First-principles data

a Si vacancy near the interface of SiO2 on Si(111), 1.5 Å into the Si from interface 2, at a site bonded to 4 Si by HISS (remark: one site in one model; a nearby site is lower; a lower state of another sort isn't counted; includes a wider rearrangement of the stack; the carrier is trapped on other atoms nearby; the same calculation in HSE06 missed its lab check) → U_eff (q = -1) 0.83 eV
As vacancy near the interface of Al2O3 on an As-terminated In0.5Ga0.5As(001) surface, 6.8 Å into the In0.5Ga0.5As from interface 1, the upper As-terminated (001) face of In0.5Ga0.5As against Al2O3, at a site bonded to 2 Ga + 2 In by HSE06 (remark: one site in one model; the defect moves or rebonds away from this site; includes a wider rearrangement of the stack; not converged with the cell's size; this method missed its lab check) → U_eff (q = -2) -0.37 eV
C replacing Si near the interface between nitrided SiO2 and the 4H-SiC(11-20) substrate, 2.3 Å into the 4H-SiC from interface 1, at a site bonded to 3 C + 1 N by HISS (remark: one site in one model; the same calculation in HSE06 missed its lab check) → U_eff (q = 0) 3.78 eV, U_eff (q = -1) 0.06 eV
V_Ga near the HfO2/(0001)-oriented GaN interface, 6.1 Å into the GaN from interface 1, the Ga face, (0001), of GaN against HfO2, at a site bonded to 4 N by r²SCAN (remark: one site in one model; the defect moves or rebonds away from this site; the same calculation in HSE06 missed its lab check) → U_eff (q = +3) 0.73 eV
O interstitial near the amorphous HfO2/amorphous In2O3 interface, 1.4 Å into the amorphous In2O3 from interface 1, bonded to 2 In + 1 O at charge +2, bonded to 4 In at charge -2 by TASK (remark: one site in one model; includes a wider rearrangement of the stack; the defect moves or rebonds away from this site; not converged with the cell's size; its depth differs with its charge; the same calculation in HSE06 missed its lab check) → U_eff (q = +1) 0.05 eV
amorphous indium gallium zinc oxide (In:Ga:Zn = 2:1:2 in atomic ratio) with interstitial oxygen, at a site where it rests at charge 0 as a peroxide ion, with O bonded to Zn at 2.10 Å, In at 2.20 Å, In at 2.23 Å, and O bonded to In at 2.30 Å, In at 2.41 Å, In at 2.44 Å by r²SCAN (remark: a learned potential made the glass; not checked against measurements, and a related check on crystals missed; a single hole may be bound too weakly; one site in one model) → effective correlation energy U_eff -0.26 eV
missing N atom near the interface of a Si3N4 film on GaN(1-100), 6.3 Å into the GaN from interface 2, at a site bonded to 4 Ga by HISS (remark: one site in one model; the same calculation in HSE06 missed its lab check) → U_eff (q = 0) 0.08 eV
In on the P site near the interface of Al2O3 on In-terminated InP(001), 1.1 Å into the InP from interface 2, the lower cation-terminated (001) face of InP against Al2O3, at a site bonded to 4 In by HISS (remark: one site in one model; includes a wider rearrangement of the stack; the same calculation in HSE06 missed its lab check) → U_eff (q = +3) 0.01 eV, U_eff (q = +2) 1.07 eV, U_eff (q = +1) -0.34 eV, U_eff (q = 0) 0.54 eV, U_eff (q = -1) 0.27 eV
O interstitial near the amorphous HfO2/amorphous SiO2 interface, 6.0 Å into the amorphous HfO2 from interface 1, bonded to 2 O at charge +2, bonded to 3 Hf at charge -2 by TASK (remark: one site in one model; includes a wider rearrangement of the stack; the defect moves or rebonds away from this site; not converged with the cell's size; its depth differs with its charge; the same calculation in HSE06 missed its lab check) → U_eff (q = 0) 0.24 eV, U_eff (q = -1) -0.51 eV
O interstitial near the amorphous Al2O3/amorphous SiO2 interface, 0.9 Å into the amorphous Al2O3 from interface 2, bonded to 4 Al at charge +2, bonded to 4 Al at charge -2 by HSE06 (remark: one site in one model; the defect moves or rebonds away from this site; a charge may be bound only by the small cell; this method missed its lab check) → U_eff (q = -1) -0.56 eV
As vacancy near the pseudomorphic Al0.25Ga0.75As/GaAs(001) interface, 3.5 Å into the GaAs from interface 1, at a site bonded to 4 Ga by HSE06 (remark: one site in one model; this method missed its lab check) → U_eff (q = +2) -0.32 eV, U_eff (q = +1) 0.98 eV, U_eff (q = 0) -0.15 eV
near-interface Ga vacancy, SiO2 on the polar faces of GaN, 6.0 Å into the GaN from interface 1, the Ga face, (0001), of GaN against SiO2, at a site bonded to 4 N by HSE06 (remark: one site in one model; the defect moves or rebonds away from this site; not converged with the cell's size; an unsure charge correction; this method missed its lab check) → U_eff (q = +3) 0.93 eV, U_eff (q = +2) -0.16 eV